DFT results

Ti4TaC5 (I4/m), at 10 GPa
functional: HSEsol+SOC
computed bandgap energy: 0.0 eV

CdHfSi2O7 (C2)
functional: optB86b-vdW
remark: doubtful: it includes the strain energy of another functional's geometry
ΔH_f: -2.9 eV/atom

NiPdSi (P4/nmm)
functional: MACE-MPA-0 (machine-learned potential)
incompressibility: 152 GPa

B20 RhSn, at 1.5 GPa
functional: BEEF-vdW
computed bandgap energy: 0.0 eV

Ba2ZnWO6 (R-3m)
functional: DFT-HSE06
computed bandgap energy: 4.6 eV

ScTaS4 (P2/m), +0.8% biaxial strain in the (100) plane
functional: r2SCAN+D3(BJ)
volume: 21 A^3/atom

Ti9In2GaN3 (P-3m1)
functional: DFT-PBEsol
volume: 14 A^3/atom

Mo3PtB4 (Pmmm), +0.5% uniaxial strain along [100]
functional: DFT-PBEsol
volume: 10 A^3/atom

NiAuSn6 (R-3)
functional: PBEsol+DMFT
largest paramagnetic-state d-shell local moment at long times: 0.023 μ_B
largest instantaneous d-shell magnetic moment: 0.937 μ_B
mass enhancement factor: 1.028

Li2Ta2Se3S (P3m1)
functional: DFT (LDA)
volume: 16 A^3/atom

Ag2MgCl2Br2 (Cmmm)
functional: SevenNet-0+D3(BJ) (machine-learned potential)
remark: without LO-TO splitting
maximum zone-center phonon frequency (no LO-TO splitting): 260 cm-1

Cs2KTiF6 (Fm-3m)
functional: MS-PBEl
remark: doubtful: the cells may be in different spin or electronic states, so their differences needn't come from the stated change
DOS near E_F (about ±0.2 eV): 0.828 states/eV per atom

V2Ti3Si4 (P2_1/c)
functional: DFT-r2SCAN
mass per unit volume: 4.597 g/cm³
mean nearest-neighbour (NN) spacing: 2.453 Å
unit cell dimension a: 6.570 Å
b: 6.593 Å
unit-cell edge length c: 6.324 Å
β angle of the conventional unit cell: 109.3 degrees

MnSnGe (I4mm)
functional: HSEsol
highest spin moment of any atom: 3.867 μ_B

Zr5Au4Co (P4/mmm), on the lattice of Zr5Rh4Co
functional: DFT-PBEsol
DOS near E_F (about ±0.2 eV): 1.016 states/eV per atom

Nb2TiTa5 (Imm2)
functional: DFT-r2SCAN
mass per unit volume: 13.20 g/cm³
mean nearest-neighbour (NN) spacing: 2.828 Å
unit cell dimension a: 3.306 Å
b: 4.642 Å
unit-cell edge length c: 18.67 Å
average Ti-site bond length (8 nearest neighbors): 2.854 Å

SrLa2S2F4 (I4/mmm)
functional: DFT-r2SCAN
volume: 18 A^3/atom

CdHg2ZnO4 (Cmmm)
functional: SCAN
remark: doubtful: it includes the strain energy of another functional's geometry
ΔH_f: -0.7 eV/atom

Hf4NbC5 (I4/m)
functional: DFT-r2SCAN
DOS near E_F (about ±0.2 eV): 0.181 states/eV per atom

Pb5Bi2O2 (P4/mmm), on the lattice of Ba5Bi2O2
functional: DFT-r2SCAN
mean nearest-neighbour (NN) spacing: 2.880 Å
average Pb-site bond length (2 nearest neighbors): 2.683 Å

CoPtCuAl3 (Pmm2)
functional: PBEsol+SOC
net magnetization: 0.2 Bohr magnetons per atom

C6H12Se2 (P-1)
functional: rVV10
electron band mass: 2.55 m_0

Ga2SbPAs2 (P3m1), on the lattice of Ga2AlPAs2
functional: PBEsol+D3
DOS near E_F (about ±0.4 eV): 0.235 states/eV per atom

Cd2Ge2PBi2As (P1), P1 order with 67% unlike pairs
functional: DFT-r2SCAN
relative energy vs. C2 ordering: -30.29 meV/atom